First-principles data

Al2PAsO8 (No. 65) was studied in HSE, where its calculated bandgap equals 4.14 eV.

Within vdW-DF3-opt2, Al4N3Sb (No. 25) (cell parameters taken from Al4N3As) is found to have a N(E) within ~0.2 eV of EF of 0.113 states/eV per atom.